Calculated properties

crystal & symmetry & case & functional & result \\
\hline
BiBr & P-1 & Ge substituting for Bi (site 3 of 4), 1 in 16 & r2SCAN+D3(BJ) & lattice parameter a 4.238 Å; cell length b 7.076 Å; c lattice constant 19.57 Å; doped-site bond distance d_avg, averaged over the 3 nearest neighbours 2.758 Å; relative variation of the volume per atom -0.447 % \\
W2MoReS8 (tungsten molybdenum rhenium sulfide) & Imm2, orthorhombic & point defect Ta_W, 1 out of 4 & r2SCAN+rVV10 & lattice parameter a 3.216 Å; cell length b 24.21 Å; c lattice constant 5.529 Å; doped-site bond distance d_avg, averaged over the 6 nearest neighbours 2.438 Å; relative variation of the volume per atom -0.549 % \\
intermetallic Ti2Pt3Cu3 & R32, rhombohedral & point defect Zn_Pt, 1 out of 12 & DFT-r2SCAN & lattice parameter a 6.973 Å; c lattice constant 8.082 Å; doped-site bond distance d_avg, averaged over the 12 nearest neighbours 2.742 Å; relative variation of the volume per atom -0.971 % \\
CsO (cesium oxide) & Cmce, orthorhombic & point defect P_O, 1 out of 16 & DFT-HSE06 & lattice parameter a 7.648 Å; cell length b 7.937 Å; c lattice constant 7.336 Å; average distance from the impurity site to its closest neighbour 1.611 Å; relative variation of the volume per atom 4.944 % \\